Calculated properties

When the (101) surface of ZnInGaSe4 (space group I-4) is calculated with r²SCAN+rVV10, the surface energy γ is 0.59 J m-2.
We ran r²SCAN+rVV10 on a (010) slab of In2BiTe3 (space group Immm, no. 71) and found that its surface energy γ is 0.35 J m-2.
When a (411) slab of Cu8Si (space group I4/mmm, no. 139) is calculated with r²SCAN, the surface energy γ is 1.62 J m-2.
When a (230) slab of wurtzite-derived MoZn3N4 is calculated with r²SCAN+rVV10, the surface energy γ is 1.29 J m-2.
When a (010) slab of ZnCu2GeTe2S2 (space group Pmn21, no. 31) is calculated with r²SCAN, the surface energy γ is 0.17 J m-2.
When a (100) slab of PtZn2O4 (space group Imma, no. 74) is calculated with r²SCAN+rVV10, the surface energy γ is 1.69 J m-2.
We ran r²SCAN on the (110) surface of NiIr2 (space group Immm) (no spin) and found that its surface energy γ is 2.32 J m-2.
We ran r²SCAN on a (100) slab of B1 calcia and found that its surface energy γ is 0.79 J m-2. In the lab, CaO (Fm-3m) shows a mean surface energy of 1.31 J/m² (296 K, total surface energy, heat of solution).
When a (100) slab of Mg2Ge3O8 (space group C2/m, no. 12) is calculated with r²SCAN, the surface energy γ is 0.94 J m-2.
We ran r²SCAN+rVV10 on a (001) slab of GaIn2TlSe4 (space group I222, no. 23) and found that its surface energy γ is 0.32 J m-2.
We ran r²SCAN on a (11-20) slab of Mg2SrBa3Te2O12 (space group R3m, no. 160) and found that its surface energy γ is 1.27 J m-2.
We ran r²SCAN+rVV10 on a (110) slab of WTa4 (space group I4/m, no. 87) and found that its surface energy γ is 3.14 J m-2.
When the (001) surface of Mg2HgCdSe4 (space group I-42m) is calculated with r²SCAN+rVV10, the surface energy γ is 0.46 J m-2.
We ran r²SCAN+U on a (31-1) slab of MnNiP2O7 (space group C2, no. 5) and found that its surface energy γ is 0.87 J m-2.
We ran r²SCAN on a (312) slab of InCd11 (space group I41/amd, no. 141) and found that its surface energy γ is 0.49 J m-2.
We ran r²SCAN on a (101) slab of Sc5Li3O8 (space group P-4m2, no. 115) and found that its surface energy γ is 1.32 J m-2.